[GGA-PBEsol] Cs3YF6 (space group P-1), O substituting for F (site 1 of 3), 1 in 18: unit-cell parameter a = 6.883 Å, unit-cell edge length b = 6.741 Å, c = 6.994 Å, d_avg (doped site to nearest atom) = 2.262 Å, lattice volume change on a per-atom basis = 0.379 %
[MGGAC] (100) tetragonal NaRbSe surface (space group P4/nmm), 12.0 Å film: computed electronic band gap = 2.84 eV
[HSE03] tetragonal Ag4CuIn (space group P4/mmm), Pd-on-Ag substitution (13-fold site), 1 in 16: density of states N(E) averaged over approximately E_F ± 0.4 eV = 0.267 states/eV per atom
[GGA-PBEsol] tetragonal B2Fe2Pt (space group P4/mbm): magnetization M = 0.77 μB per atom
[r²SCAN] (110) tetragonal BeSb2Si surface (space group I-42d), 6.1 Å film: γ_surf = 0.85 J/m2
[HISS] IrPdCuGa (space group F-43m): density of states N(E) averaged over approximately E_F ± 0.4 eV = 0.237 states/eV per atom
[r²SCAN] orthorhombic Al6Fe (space group Cmcm), Ni-on-Al substitution (site 3 of 3), 1 in 24: density of states N(E) averaged over approximately E_F ± 0.4 eV = 0.303 states/eV per atom
[PET-OMat-S (machine-learned potential)] tetragonal AlSn3Sr2Zn4 (space group P-4m2), Na-on-Sr substitution, 1 in 8: substitution energy = 1.38 eV
[r2SCAN+SOC] tetragonal protactinium diphosphide (space group P4/nmm): density of states N(E) averaged over approximately E_F ± 0.4 eV = 0.688 states/eV per atom
[HSE] BaCO3 (space group Ama2): computed widest gap in the density of states around E_F = 5.946 eV, computed energy gap between occupied and unoccupied states = 5.946 eV
[HSE] trigonal BeMgTe3Zn (space group P3m1), neutral Be antisite on the Zn site, 24-atom cell: average nearest-neighbor outward relaxation at the defect site = -0.149 Å, maximum displacement of a host atom from its unrelaxed position = 0.151 Å
[r²SCAN] rhombohedral C7Ta4V3 (space group R-3m), P-on-C substitution (site 4 of 4), 14.3% P: unit-cell parameter a = 3.104 Å, c = 54.89 Å, average distance from the dopant site to its 6 nearest neighbors = 2.566 Å, lattice volume change on a per-atom basis = 6.657 %
[HSEsol] (100) orthorhombic MgSe2Zn surface (space group Pmn2_1), 6.1 Å film: E_vac − E_CBM = 3.25 eV
[r²SCAN] trigonal C4Si3Ti (space group P3m1), Ta-on-Ti substitution (site 2 of 2), 12.5% Ta: computed widest gap in the density of states around E_F = 0.694 eV, computed energy gap between occupied and unoccupied states = 0.000 eV
[HSE] tetragonal CaLaRuY2 (space group P4/mmm): density of states N(E) averaged over approximately E_F ± 0.4 eV = 0.802 states/eV per atom
[BEEF-vdW] LaCdIn2Al4 (space group P4/mmm): computed electronic band gap = 0.00 eV
[HSE] orthorhombic As2GaIn3P2 (space group Fmm2), Ge-on-As substitution, 1 in 8: computed energy gap between occupied and unoccupied states = 0.000 eV
[r²SCAN] BaAu2Ga2 (space group I4/mmm), Ag substituting for Au, 1 in 10: unit-cell parameter a = 4.570 Å, c = 11.14 Å, average distance from the dopant site to its 5 nearest neighbors = 2.702 Å, lattice volume change on a per-atom basis = 0.242 %
[HISS+SOC] C4TaV5, slab cut parallel to the (100) plane, about 12 Å thick (on the ordered crystal's own axes), with Nb for the outermost V: computed electronic band gap = 0.00 eV
[MACE-MPA-0 (machine-learned potential)] Pd6AuZn2 (space group Fmmm): K_0 = 145 GPa
[r2SCAN+rVV10] CNAS (Al3Ca3NbO14Si2), Pb-on-Al substitution, 1 in 6: substitution energy = 7.48 eV
[v2-sregTM] cubic Ge6Ir7Y4 (space group Im-3m), Sn-on-Ge substitution, 8.33% Sn: density of states N(E) averaged over approximately E_F ± 0.4 eV = 0.378 states/eV per atom
[r²SCAN] monoclinic C4HfTa2W (space group P2/m): formation energy per atom = -0.63 eV per atom
[HSE] Cs2I3K, slab cut parallel to the (11-20) plane, about 10 Å thick ({110} on the underlying cubic axes), with Tl for the outermost Cs: E_vac − E_CBM = 2.15 eV
[r2SCAN+SOC] tetragonal Cu6PdPt (space group P4/mmm), neutral Pd antisite on the Pt site, 32-atom cell, from the pure elements (remark: doubtful: it includes the strain energy of another functional's geometry): defect formation energy = 0.16 eV
[PET-OMat-S (machine-learned potential)] (110) tetragonal Au2Yb surface (space group I4/mmm), 7.8 Å film: γ_surf = 0.83 J/m2
[WC] monoclinic AgMg15Si8 (space group Cm): density of states N(E) averaged over approximately E_F ± 0.4 eV = 0.254 states/eV per atom
[LDA] monoclinic As5Ba3Hf3P (space group Cm): density of states N(E) averaged over approximately E_F ± 0.4 eV = 0.220 states/eV per atom
[r²SCAN] SrRuNiSi2 (space group I-4m2), (100) surface, 6.0 Å film: computed electronic band gap = 0.00 eV
[GW (G0W0 from r2SCAN)] orthorhombic boron monoselenide (space group Fmm2): computed electronic band gap = 3.07 eV
[r²SCAN] (101) tetragonal CoSiTa4 surface (space group P4/mcc), 3.9 Å film: γ_surf = 2.80 J/m2
[PET-OMat-S (machine-learned potential)] tetragonal Al8CoNi3Ru4 (space group I4/mmm): K_0 = 182 GPa